Task: estimate the transition-state theory on HSE06-D3(BJ)//r²SCAN+rVV10 result for the reaction O-[C3H9Si]* + Si2Cl6 → O-Si(SiCl3)Cl2* + [C3H9Si]Cl at a full inhibitor layer of (dimethylamino)trimethylsilane (bound by SiMe3(NMe2) + H* → SiC3H9* + C2H7N; 2.8 per nm²) on amorphous SiO2 with 4.1 OH per 100 Å² of surface (at a gas pressure of 10 Pa, in a 1.45 nm² simulation cell) (remark: not checked against measurements; an unconfirmed saddle; one patch of a glass that a learned potential made; the slab has a lower form; with estimated vibrations).
Answer: Arrhenius activation energy of the reaction from the adsorbed state at 400 °C 2.19 eV, log10 k_fwd (k_fwd in s⁻¹, adsorbed reactant) at 400 °C -4.9, log10 of the back-reaction rate constant in s⁻¹ at 400 °C -1.3 and log10 of the reactive uptake coefficient at 400 °C -18.1

Task: estimate the transition-state theory on r²SCAN+rVV10 result for the reaction MoO2(acac)2 → C10H13MoO6* + H* (by C-H scission; MoO2(acac)2 = bis(acetylacetonato)dioxomolybdenum) at a full inhibitor layer of acetylacetone (enol) (bound by Hacac → C5H7O2* + ½ H2; 3.3 per nm²), less one molecule per cell, on bare Mo(110) (1.54 nm² cell, gas at 10 Pa) (remark: not checked against measurements; the inhibitors move aside, over an unknown barrier; with estimated vibrations).
Answer: Arrhenius activation energy of the reaction from the adsorbed state at 250 °C 0.62 eV, log10 A (s⁻¹), reaction from the adsorbed state, 250 °C 13.1, log10 k_fwd (k_fwd in s⁻¹, adsorbed reactant) at 250 °C 7.2, log10 of the back-reaction rate constant in s⁻¹ at 250 °C 6.2 and log10 of the reactive uptake coefficient at 250 °C 0.0

Task: estimate the transition-state theory on optB88-vdW//r²SCAN+rVV10 result for the reaction HfCp(OMe)3 → C8H13HfO3* + H* (by C-H scission; HfCp(OMe)3 = (cyclopentadienyl)trimethoxohafnium) at a full inhibitor layer of (dimethylamino)trimethylsilane (bound by SiMe3(NMe2) → SiC5H14N* + ½ H2; 2.0 per nm²), less one molecule per cell, on bare W(110) (1.48 nm² cell, gas at 10 Pa) (remark: not checked against measurements; with estimated vibrations).
Answer: Arrhenius activation energy of the reaction from the adsorbed state at 250 °C 1.05 eV, log10 k_fwd (k_fwd in s⁻¹, adsorbed reactant) at 250 °C 3.0 and log10 of the reactive uptake coefficient at 250 °C 0.0

Q: What does transition-state theory on ωB97M-V//r²SCAN+rVV10 give for the reaction OH* + iPrOH → OiPr* + H2O (iPrOH = isopropanol) on amorphous Al2O3 with 7.2 OH per 100 Å² of surface (at a gas pressure of 10 Pa, in a 1.11 nm² simulation cell) (remark: r2SCAN+rVV10 missed its lab check on sticking probabilities; one patch of a glass that a learned potential made; the slab has a lower form)?
A: The Arrhenius activation energy of the reaction from the adsorbed state at 250 °C is 0.99 eV, the log10 k_fwd (k_fwd in s⁻¹, adsorbed reactant) at 250 °C is 2.7, the log10 of the back-reaction rate constant in s⁻¹ at 250 °C is 7.9 and the log10 of the reactive uptake coefficient at 250 °C is -3.6.

Q: What does transition-state theory on optB88-vdW//r²SCAN+rVV10 give for the reaction Hf(NMe2)4 → C8H23HfN4* + H* (by C-H scission; Hf(NMe2)4 = tetrakis(dimethylamido)hafnium) at a full inhibitor layer of pivalic acid (bound by tBuCOOH → C5H9O2* + ½ H2; 3.8 per nm²) on clean (0001) facet of Ru (at a gas pressure of 10 Pa, in a 1.57 nm² simulation cell) (remark: not checked against measurements; with estimated vibrations)?
A: The Arrhenius activation energy of the reaction from the adsorbed state at 250 °C is 1.40 eV, the log10 k_fwd (k_fwd in s⁻¹, adsorbed reactant) at 250 °C is -4.9, the log10 of the back-reaction rate constant in s⁻¹ at 250 °C is 7.6 and the log10 of the reactive uptake coefficient at 250 °C is -16.7.

Task: estimate the transition-state theory on r²SCAN+rVV10 result for the reaction aniline → NHPh* + H* (by N-H scission) on amorphous InGaZnO4 with 6.9 OH per 100 Å² of surface (at a gas pressure of 10 Pa, in a 1.16 nm² simulation cell) (remark: this method missed its lab check on sticking probabilities; one patch of a glass that a learned potential made; the slab has a lower form; with estimated vibrations).
Answer: Arrhenius activation energy of the reaction from the adsorbed state at 250 °C 0.54 eV, log10 A (s⁻¹), reaction from the adsorbed state, 250 °C 13.3, log10 k_fwd (k_fwd in s⁻¹, adsorbed reactant) at 250 °C 8.2, log10 of the back-reaction rate constant in s⁻¹ at 250 °C 7.2 and log10 of the forward turnover frequency in s⁻¹ at 250 °C, neglecting the reverse reaction 4.3

Task: estimate the transition-state theory on HSE06-D3(BJ)//r²SCAN+rVV10 result for the reaction O-H* + HfCl4 → O-HfCl3* + HCl at a full inhibitor layer of acetylacetone (enol) (bound by Hacac + OH* → C5H7O2* + H2O; 3.1 per nm²), less one molecule per cell, on amorphous Ta2O5 with 4.7 OH per 100 Å² of surface (at a gas pressure of 10 Pa, in a 1.27 nm² simulation cell) (remark: not checked against measurements; from a constrained structure, not a true saddle; one patch of a glass that a learned potential made; the slab has a lower form; with estimated vibrations).
Answer: Arrhenius activation energy of the reaction from the adsorbed state at 250 °C 0.84 eV, log10 k_fwd (k_fwd in s⁻¹, adsorbed reactant) at 250 °C 5.0, log10 of the back-reaction rate constant in s⁻¹ at 250 °C 11.6 and log10 of the reactive uptake coefficient at 250 °C 0.0

Task: estimate the transition-state theory on rev-vdW-DF2//r²SCAN+rVV10 result for the reaction Et2S → C2H5S* + C2H5* (Et2S = diethyl sulfide) on bare (100) face of TiN (at a gas pressure of 10 Pa, in a 1.16 nm² simulation cell) (remark: this method missed its lab check on sticking probabilities).
Answer: Arrhenius activation energy of the reaction from the adsorbed state at 250 °C 1.10 eV, log10 k_fwd (k_fwd in s⁻¹, adsorbed reactant) at 250 °C 3.7, log10 of the back-reaction rate constant in s⁻¹ at 250 °C -0.1 and log10 of the forward turnover frequency in s⁻¹ at 250 °C, neglecting the reverse reaction -0.5